r²SCAN run on orthorhombic Sn in Imma finished: density of states within about 0.4 eV of the Fermi level = 0.444 states/eV per atom
PBEsol run on SnNbS4, two-dimensional (2D) nanosheet (remark: without LO-TO splitting) finished: top optical phonon = 327 cm-1
PBEsol run on monoclinic Cu7InO4 in C2/m finished: shear modulus (Hill average) = 7.10 GPa, Young's modulus (Hill average) = 20.76 GPa, Poisson's ratio (Hill average) = 0.462, longitudinal speed of sound in a polycrystal = 4.001 km/s, transverse speed of sound in a polycrystal = 1.068 km/s
WC run on rhombohedral Tl2ClBr in R-3m finished: shear modulus (Hill average) = 8.13 GPa, Young's modulus (Hill average) = 21.94 GPa, elastic constant C11 = 35.54 GPa, elastic constant C12 = 15.46 GPa, elastic constant C13 = 22.05 GPa
GW (G0W0 from PBE) run on Na2Te in P63/mmc finished: calculated smallest direct gap = 2.053 eV
PBEsol run on Pb2SSe, two-dimensional (2D) nanosheet, +1% uniaxial strain along a shortest lattice vector (remark: doubtful) finished: ionization energy = 4.39 eV
PBE run on orthorhombic Ga2Hg2Mn in Fmmm (remark: not the ground state) finished: net moment = 0.24 μB/atom
PBEsol run on tetragonal ZnPb2H6 in I4/mmm finished: lowest optical phonon at the zone centre (negative if imaginary) = -102.2 cm⁻¹
RPBE run on tetragonal Ti2YKO6 in P4/mmm, at 1.5 GPa finished: calculated smallest direct gap = 2.129 eV
PBEsol run on monoclinic AlGa2InP4 in Pm, +1% biaxial strain in the (010) plane finished: energy relative to the unstrained cell = 2.221 meV/atom, mean in-plane stress, positive in tension = 1.610 GPa
r²SCAN run on rhombohedral AlBN2 in R3m, +2% biaxial strain in the (0001) plane finished: mean electron mass = 0.42 m_e
PET-MAD-S 1.6 (machine-learned potential) run on monoclinic Mo2Sn2N5F5 in Pm finished: volume = 15.0 Å³/atom
HSE06@PBE run on trigonal Pb4Mg2S5Se in P3m1 finished: calculated band gap = 1.88 eV
PET-OMAD-S+D3(BJ) (machine-learned potential) run on hexagonal In2SeS in P-6m2 finished: elastic constant C44 = 16.76 GPa
PBE0 run on orthorhombic Si2GeSn in Pmm2, +1% uniaxial strain along [001] (remark: doubtful: the step to a band edge, which was taken from another method's bands, may not hold here) finished: calculated band gap = 1.26 eV
PBEsol run on trigonal AgLaOS in P3m1 finished: lowest optical phonon at the zone centre (negative if imaginary) = 33.42 cm⁻¹
PET-OMat-S (machine-learned potential) run on orthorhombic PdPtTi2Si2 in Pmn21, -2.4% uniaxial strain along [001] finished: energy relative to the unstrained cell = 6.950 meV/atom, uniaxial stress, positive in tension = -6.258 GPa
GW (G0W0 from PBEsol) run on hexagonal La2O3 in P6/mmm finished: calculated smallest direct gap = 3.257 eV; vs lab value: La2O3 (C-form, Ia-3): optical gap 5.6 eV (film, onset of strong absorption, UV absorption edge)
GFN1-xTB (tight binding) run on Ga3AlN4 in P3m1 finished: volume = 12.8 Å³/atom
PBEsol run on hexagonal SnGaY in P-62m finished: density = 6.807 g/cm³, mean distance to the nearest neighbour = 2.769 Å, lattice constant a = 7.471 Å, lattice constant c = 4.199 Å, mean distance from the Sn site to its 4 nearest neighbours = 2.838 Å
PBE run on orthorhombic Ta2O5 in Pmmn, +2.25% biaxial strain in the (010) plane, other dimensions held finished: hole mass (harmonic mean over directions) = 2.529 m_e, energy relative to the unstrained cell = 16.09 meV/atom, mean in-plane stress, positive in tension = 7.772 GPa
PBEsol run on tetragonal BiScO2S in I4mm finished: energy of formation = -1.98 eV/atom
SCAN run on trigonal IrSe2 in P-3m1, +2.4% biaxial strain in the (0001) plane, other dimensions held (remark: doubtful: it includes the strain energy of another functional's geometry) finished: energy relative to the unstrained cell = 12.67 meV/atom
LDA run on wurtzite InP in P63mc, +3.6% uniaxial strain along [0001], other dimensions held finished: energy relative to the unstrained cell = 13.28 meV/atom, uniaxial stress, positive in tension = 4.621 GPa